Simulation summary

With r2SCAN meta-GGA, we obtain for Sn8CoY4 in Pmm2, orthorhombic a bulk modulus of 66 GPa.
Calculations on Au2Tm in I4/mmm, tetragonal with r2SCAN meta-GGA yield a bulk modulus of 118 GPa.
Calculations on PdBaNaH3 in P6_3/mmc, hexagonal with r2SCAN meta-GGA yield a bulk modulus of 38 GPa.
Calculations on Mo2Cs3O7Br in P6_3/mmc, hexagonal with r2SCAN meta-GGA yield a bulk modulus of 24 GPa.